First-principles data

formula	system	functional	remark	ionic polarisation using formal charges [μC cm⁻²]
rutile TiO2 supercell (8 formula units) with 1 Al substituting for Ti and 1 F for O	lowest arrangement found, (101) film clamped to the lattice of MoO2, space group P1, the ideal rutile cell's axes	r2SCAN+rVV10	not checked against measurements; functionals disagree on how polar it is; for one orientation of the dopants; the cell is polar, so this may be a frozen ferroelectric's response; undoped rutile TiO2 comes out much too soft; includes local shifts around the defects	8.7
perovskite SrTiO3:Ba (2 Ba_Sr per 8 f.u.)	one quasi-random cell, stress-free, space group Cm, pseudocubic axes a ≤ b ≤ c	GGA-PBEsol	not checked against measurements; the cell is polar, so this may be a frozen ferroelectric's response; omits the quantum motion that keeps real SrTiO3 non-polar; includes local shifts around the defects	16.2